Simulation summary

Task: estimate the r2SCAN result for Ga substituting for Si (site 9 of 11) in Ge4Si11C (Pm) (1 in 22).
Answer: a 6.570 angstrom, lattice parameter b 3.801 angstrom, cell length c 12.64 angstrom, mean distance between the dopant and its 4 nearest neighbours 2.342 angstrom and atomic volume change ΔΩ/Ω0 0.415 %

Task: estimate the PBEsol result for Co3Rh (R-3m).
Answer: a 2.547 angstrom and cell length c 48.86 angstrom

Task: estimate the r2SCAN result for tungsten at the niobium position in C4Nb2TaV (P4/mmm) (on 1 of 8 sublattice sites).
Answer: a 4.406 angstrom, cell length c 4.405 angstrom, mean distance between the dopant and its 6 nearest neighbours 2.179 angstrom and atomic volume change ΔΩ/Ω0 -0.473 %

Q: What does r2SCAN give for InGaS2 (I4/mcm)?
A: The a is 7.891 angstrom and the cell length c is 5.909 angstrom.

Task: estimate the r2SCAN result for iridium at the cobalt position in CoGe2RuSr (I-4m2) (on 1 of 5 sublattice sites).
Answer: a 4.176 angstrom, cell length c 10.63 angstrom, mean distance between the dopant and its 4 nearest neighbours 2.464 angstrom and atomic volume change ΔΩ/Ω0 0.753 %

Task: estimate the r2SCAN result for La6Pd6Ag6Al11Ga (Cmm2).
Answer: a 6.172 angstrom, lattice parameter b 18.73 angstrom and cell length c 10.67 angstrom

Task: estimate the r2SCAN result for Sc4Pd2AuGa (R-3m).
Answer: a 4.703 angstrom and cell length c 23.22 angstrom

Q: What does HSE06 give for zinc at the lithium position in trilithium niobate (I-43m) (on 1 of 12 sublattice sites)?
A: The a is 8.436 angstrom, the mean distance between the dopant and its 6 nearest neighbours is 2.126 angstrom and the atomic volume change ΔΩ/Ω0 is 1.681 %.

Task: estimate the r2SCAN result for Sc3Te4 (Pbam).
Answer: a 6.812 angstrom, lattice parameter b 14.36 angstrom and cell length c 4.155 angstrom

Task: estimate the r2SCAN result for germanium at the titanium position (site 2 of 2) in D024 Pt3Ti (P63/mmc) (on 1 of 12 sublattice sites).
Answer: a 5.552 angstrom, cell length c 9.045 angstrom, mean distance between the dopant and its 12 nearest neighbours 2.801 angstrom and atomic volume change ΔΩ/Ω0 0.104 %

Task: estimate the r2SCAN result for yttrium at the tin position in chalcopyrite-type zinc tin antimonide (12.5% Y substitution).
Answer: a 6.310 angstrom, cell length c 12.82 angstrom, mean distance between the dopant and its 4 nearest neighbours 2.969 angstrom and atomic volume change ΔΩ/Ω0 1.102 %

Task: estimate the r2SCAN result for germanium at the antimony position (site 3 of 4) in AsGa2Sb (P1) (on 1 of 8 sublattice sites).
Answer: a 4.120 angstrom, lattice parameter b 7.193 angstrom, cell length c 14.46 angstrom, mean distance between the dopant and its 4 nearest neighbours 2.460 angstrom and atomic volume change ΔΩ/Ω0 -1.457 %